Calculated properties

double perovskite MgLa2GeO6, (0001) plane strained biaxially by -3%, remaining dimensions unchanged; DFT-HSE06 (remark: doubtful: two programs disagree under PBEsol); strain-induced change in total energy 29.98 meV per atom
Ga2ScAl3N4P2 (Cm), +2% biaxial strain in the (001) plane, other dimensions held; MACE-MPA-0 (machine-learned potential); strain-induced change in total energy 8.165 meV per atom; average in-plane stress (tensile positive) 4.261 GPa
monoclinic SrCaNi4F12 (C2/m, no. 12), (001) plane strained biaxially by +2%, remaining dimensions unchanged; CHGNet 0.3.0 (machine-learned potential); strain-induced change in total energy 4.230 meV per atom; average in-plane stress (tensile positive) 2.317 GPa
LaFeO3 (Imma), +1.6% biaxial strain in the (001) plane, other dimensions held; DFT-PBEsol (remark: doubtful); strain-induced change in total energy 6.476 meV per atom; average in-plane stress (tensile positive) 5.590 GPa
tetragonal ScSbS (P4/nmm, no. 129), ε_[001] = +3%, uniaxial; PET-OMat-S (machine-learned potential); strain-induced change in total energy 7.394 meV per atom; uniaxial stress σ (positive in tension) 3.576 GPa
Mg5NiIn (P4/mmm), -1.5% biaxial strain in the (001) plane; DFT-PBEsol (remark: doubtful); strain-induced change in total energy 1.057 meV per atom
LaYFe2CGe2 (Cm), +1% uniaxial strain along [100], other dimensions held; PET-OMat-S (machine-learned potential); strain-induced change in total energy 1.133 meV per atom; uniaxial stress σ (positive in tension) 2.086 GPa
tetragonal Mn2Co4SiGe (P4/mmm, no. 123), (001) in-plane biaxial strain of +1%; MACE-MPA-0 (machine-learned potential); strain-induced change in total energy 1.597 meV per atom; average in-plane stress (tensile positive) 2.232 GPa